DFT results

[r2SCAN+D3(BJ)] trigonal TiW₃S₅Te₃ (P3m1): density of states within about 0.4 eV of the Fermi energy = 0.243 states/eV per atom